| compound | system | functional | r(B–C) for the bond made in the reaction [Å] | B-C Mayer bond order (bond formed by the reaction) |
|---|---|---|---|---|
| reactant-side complex (gas-phase ligand exchange, AlH(CH3)Cl + BH3 → AlH2Cl + BH2CH3) | spin-zero state | ωB97X-D3(BJ) | 3.50 | 0.00 |